When Ta2MgN4 [#91] is calculated with HSEsol, the V/N is 11.6 Å³ per atom.